DFT results

ordered Cs1.5Rb0.5Sn2BiSb in Pm, No. 6, (2,2) superlattice by r2SCAN meta-GGA -> mean nearest-neighbour (NN) distance of bismuth for a coordination number of 3 3.002 Å, mean nearest-neighbour (NN) distance of antimony for a coordination number of 3 2.962 Å
Th2SnPbS6 in Pm, No. 6, (1,1) superlattice by DFT (PBEsol) -> directional harmonic mean hole mass ⟨1/mh*⟩⁻¹ 0.732 m_e
ScNiAl2 in Cmcm by PBEsol+DMFT -> largest long-lived d-shell local moment in the paramagnetic state 0.000 Bohr magnetons, maximum short-time (τ = 0) d-shell moment 0.972 Bohr magnetons, quasiparticle mass enhancement 1.040
In4HgSeTeS in P2/m, No. 10, (1,1) superlattice by DFT (PBEsol) -> near-Fermi-level density of states (DOS, window half-width ≈ 0.4 eV) 0.346 states/eV per atom
Sc3BiSe2 in Immm, No. 71 by r2SCAN meta-GGA -> ΔHf -1.45 eV/atom
WC-type zirconium monotelluride by DFT-LDA -> reflectance at 589 nm 45.85 %, 589 nm refractive index 3.840, k (589 nm) 2.223, 193 nm refractive index 1.538, k (193 nm) 2.649
YbPtSb in F-43m, No. 216 by r2SCAN meta-GGA -> a 6.571 Å, density 11.47 g cm⁻³, average nearest-neighbor distance 2.846 Å, mean nearest-neighbour (NN) distance of platinum for a coordination number of 8 2.846 Å; vs lab value: a = 6.47 Å (half-Heusler MgAgAs type, X-ray diffraction)
HfTiGe in P4/mbm, No. 127, (1,1) superlattice by DFT (PBEsol) -> ΔHf -0.64 eV/atom
Ta4FeP in P4/mcc, No. 124 by r2SCAN meta-GGA (remark: doubtful: it includes the strain energy of another functional's geometry) -> ΔHf -0.36 eV/atom
ordered La2Se1.5S1.5 in P-1, No. 2, (2,2) superlattice by DFT (PBEsol) -> ΔHf -2.06 eV/atom
ordered YTa0.5Nb0.5O4 in I-4, No. 82, (1,1) superlattice by SevenNet-0 (machine-learned potential) -> atomic volume 12.8 A^3/atom
Gd2VAsO8 in I-4m2, No. 119, (1,1) superlattice by r2SCAN meta-GGA -> largest normal-mode wavenumber at the simulation cell's Brillouin-zone center 899.3 1/cm, largest local magnetic moment (spin contribution) 6.754 Bohr magnetons
Ca4Co3Ir3Pb2 in R-3m, No. 166, (1,1) superlattice by r2SCAN meta-GGA -> near-Fermi-level density of states (DOS, window half-width ≈ 0.4 eV) 0.715 states/eV per atom, spin polarization around the Fermi energy -25.80 %, largest local magnetic moment (spin contribution) 1.706 Bohr magnetons
Sc2SnS in R-3m, No. 166 by DFT (PBEsol) -> ΔHf -1.35 eV/atom
LaGaTe2 in Pmn2_1, No. 31 by MACE-MPA-0 (machine-learned potential) -> polycrystalline shear modulus in the Voigt-Reuss-Hill approximation 22.83 GPa, isotropic Young's modulus in the Voigt–Reuss–Hill (VRH) scheme 58.24 GPa, largest normal-mode wavenumber at the simulation cell's Brillouin-zone center 165.2 1/cm, polycrystalline Poisson's ratio ν (Hill average) 0.275, speed of sound (longitudinal, polycrystalline) 3.388 km s⁻¹, polycrystalline shear wave velocity 1.887 km s⁻¹
ordered Pd2Te0.5S0.5 in P-6m2, No. 187, (1,1) superlattice by r2SCAN meta-GGA -> density 9.090 g cm⁻³, average nearest-neighbor distance 2.590 Å, a 3.709 Å, unit cell dimension c 8.973 Å, mean nearest-neighbour (NN) distance of tellurium for a coordination number of 6 2.650 Å, mean nearest-neighbour (NN) distance of sulfur for a coordination number of 6 2.530 Å
Sn3Pb3SeSTe4 in P1, No. 1, (2,2) superlattice by BEEF-vdW (remark: doubtful) -> directional harmonic mean hole mass ⟨1/mh*⟩⁻¹ 0.152 m_e
Ca2PtRhSi2 in P-4m2, No. 115, (1,1) superlattice by PET-OMat-S (machine-learned potential) -> polycrystalline shear modulus in the Voigt-Reuss-Hill approximation 43.06 GPa, isotropic Young's modulus in the Voigt–Reuss–Hill (VRH) scheme 105.3 GPa, largest normal-mode wavenumber at the simulation cell's Brillouin-zone center 318.6 1/cm, polycrystalline Poisson's ratio ν (Hill average) 0.223, speed of sound (longitudinal, polycrystalline) 4.494 km s⁻¹, polycrystalline shear wave velocity 2.683 km s⁻¹
GaBiS in C2/m, No. 12 by rev-vdW-DF2 -> ΔHf -0.40 eV/atom
FeNiZn4CdAg in Pmm2, No. 25, (2,2) superlattice by DFT (PBEsol) -> ΔHf 0.04 eV/atom
La2VWN4 in Pmmm, 3 + 3 superlattice by PET-OMat-S (machine-learned potential) -> atomic volume 14.1 A^3/atom
ordered GaAs0.5Sb0.5 in R-3m, No. 166 by MACE-MPA-0 (machine-learned potential) -> ΔHf -0.02 eV/atom
ordered Si0.5Ge0.5S2 in I-4, No. 82, (1,1) superlattice by DFT (PBEsol) -> low-frequency dielectric constant 8.6
Hf3Zr3CN in P3, No. 143, (1,1) superlattice by r2SCAN+rVV10 -> calculated bandgap 0.00 eV
SrCaVO3 in P2/c, No. 13, (2,2) superlattice by HSE06 hybrid DFT (remark: not the ground state) -> total magnetic moment per atom 0.50 Bohr magnetons per atom
Ca2AuO3 in C2/m, No. 12 by SevenNet-l3i5 (machine-learned potential) -> θD from elastic constants 336.3 K
Mn2CoIrPt4 in P4/mmm, No. 123, (1,1) superlattice by PET-OMat-S (machine-learned potential) -> polycrystalline shear modulus in the Voigt-Reuss-Hill approximation 111.4 GPa, isotropic Young's modulus in the Voigt–Reuss–Hill (VRH) scheme 252.7 GPa, elastic tensor component C11 213.5 GPa, elastic tensor component C12 65.03 GPa, elastic tensor component C13 66.86 GPa, elastic tensor component C33 213.1 GPa
NiPtAu2Ag4 in Pc, 2 + 2 superlattice by r2SCAN meta-GGA -> atomic volume 16.2 A^3/atom
Li3AgH4Se2S2 in P1, No. 1, (1,1) superlattice by rSCAN -> electron effective mass m* 0.41 m_e
ordered HfFeIrAl0.5Ga0.5 in P-4m2, No. 115, (1,1) superlattice by DFT (PBEsol) -> near-Fermi-level density of states (DOS, window half-width ≈ 0.4 eV) 0.295 states/eV per atom
LaFI2, atomically thin sheet by HSE06+D3 -> calculated bandgap 3.84 eV
CdHgSe2 in P4/mmm, 3 + 3 superlattice by TM -> near-Fermi-level density of states (DOS, window half-width ≈ 0.4 eV) 0.398 states/eV per atom